DFT results

formula & symmetry & case & method & longest center-to-vertex distance in the Ti coordination polyhedron [Å] & lattice strain Δd/d$_{0}$ of the (100) planes [%] \\
\hline
Ti$_{2}$VCN$_{2}$ & C2/m, #12 & under biaxial strain of -1% in the (100) plane & PBEsol & 2.108 & 0.661 \\